DFT results

β-Si3N4 (P63/m), P on Si's site next to a vacancy of N, charge +2, on the N site with 3 Si at 1.73 to 1.74 Å by DFT-r2SCAN (remark: the vacancy's electrons may be shared out unevenly) -> Bader charge of one N atom 5.1 Å from the defect center -2.34 e